First-principles data

Q: What does r2SCAN give for Cl substituting for O in K2RuO2F4 (C2/m) (1 in 8)?
A: The cell length a is 9.931 Å, the b-axis length is 5.913 Å, the c is 4.697 Å, the average distance from the dopant atom to the nearest neighboring atom is 2.376 Å and the volume change per atom is 5.100 %.

Task: estimate the HSE06 result for Ge_Sn (site 1 of 3) in monoclinic Sn2OF5 (C2/m) (25% Ge-doped).
Answer: cell length a 9.070 Å, b-axis length 6.390 Å, c 8.600 Å, mean distance between the dopant and its 6 nearest neighbours 1.849 Å and volume change per atom -5.190 %

Q: What does r2SCAN give for rhombohedral Au2AgSn4 (R-3m)?
A: The cell length a is 4.549 Å and the c is 28.16 Å.

Q: What does r2SCAN give for RbIrTe2 (R-3m)?
A: The cell length a is 4.135 Å and the c is 23.92 Å.